DFT results

r2SCAN meta-GGA gives BaYAlTiO6 (space group Cm) a shear modulus μ of 87 GPa and a Young modulus of 219 GPa.
r2SCAN+rVV10 gives Ca(IO₃)₂ (space group P2₁) a shear modulus μ of 20 GPa and a Young modulus of 50 GPa.
r2SCAN+rVV10 predicts that GeSO₄ (space group Pnma) has a shear modulus μ of 22 GPa and a Young modulus of 53 GPa.
r2SCAN meta-GGA predicts that AlSbO₄ (space group Cmmm) has a shear modulus μ of 135 GPa and a Young modulus of 337 GPa.